DFT (PBEsol) gives Li4C4Sb (space group P21/m) a net magnetic moment μ of 0.00 μ_B/atom.

DFT (r2SCAN) predicts that the (041) surface of Y2InN (space group Cmcm) has an E_vac − EF of 3.64 eV.

r2SCAN, with HSE06's ε∞ predicts that Gd3ScO6 (space group Cmc21) has a max. Gamma-point phonon frequency (incl. LO/TO splitting) of 683 cm-1.

hybrid DFT (HSE06) gives BaSe2 (barium diselenide) (space group I4/mcm, #140) a calculated Eg of 1.69 eV.